First-principles data

## Sn₂Sc₆O(0001) slab (space group P-3m1), 10.2 Å film
PBEsol results
surface energy: 1.37 J/m2

## Sn₂CdBeAs₄(100) slab (space group I-4), 8.7 Å film
HSE06 results
surface energy: 0.78 J/m2

## Ir4Ni (space group R-3m), (10-11) surface, 7.0 Å film
r2SCAN results
surface energy: 2.98 J/m2

## PtV₇(100) slab (space group I4/mmm), 8.4 Å film
PBEsol results
surface energy: 2.89 J/m2

## Cr₃CN(110) slab (space group Cmcm), 5.3 Å film
HSE06 results
remark: doubtful: it includes the strain energy of another functional's geometry
surface energy: 2.51 J/m2

## Cd2Hg3S2Te3 (space group R3m), (11-20) surface, 6.6 Å film
SCAN+rVV10 results
remark: doubtful: it includes the strain energy of another functional's geometry
surface energy: 0.29 J/m2

## CuPt₂W(110) slab (space group P4/mmm), 5.9 Å film
r2SCAN results
surface energy: 2.52 J/m2

## SnCdEu(10-10) slab (space group P6₃mc), 8.5 Å film
HISS results
remark: doubtful: it includes the strain energy of another functional's geometry
surface energy: 1.14 J/m2

## Sn₂AuPd₈(110) slab (space group C2/m), 7.8 Å film
LDA results
remark: doubtful: it includes the strain energy of another functional's geometry
surface energy: 1.87 J/m2

## Bi2SeO6 (space group Ccce), (110) surface, 5.3 Å film
LDA results
remark: doubtful: it includes the strain energy of another functional's geometry
surface energy: 0.42 J/m2

## TaLi₃O₄(010) slab (space group C2/m), 7.6 Å film
PBEsol results
surface energy: 1.59 J/m2

## Hg₃STe₂(010) slab (space group Cmc2₁), 11.5 Å film
r2SCAN results
surface energy: 0.14 J/m2

## Ca₂SrTe₃(001) slab (space group Immm), 13.6 Å film
LDA (VWN) results
remark: doubtful: it includes the strain energy of another functional's geometry
surface energy: 0.77 J/m2

## Al₃CuAg(110) slab (space group I4mm), 7.9 Å film
PBEsol results
surface energy: 1.24 J/m2

## SnNiLaSi(001) slab (space group Cmcm), 6.5 Å film
SOGGA results
remark: doubtful: it includes the strain energy of another functional's geometry
surface energy: 1.34 J/m2

## NiAuSnSb (space group P3m1), (11-20) surface, 10.3 Å film
r2SCAN results
surface energy: 0.83 J/m2